DFT results

1. yttrium nickel boride Y2Ni6B (space group R-3m): DFT-r2SCAN states at the Fermi level per eV per atom of its element (Y 4d) 0.14, states at the Fermi level per eV per atom of its element (Ni 3d) 0.35, states at the Fermi level per eV per atom of its element (B 2p) 0.41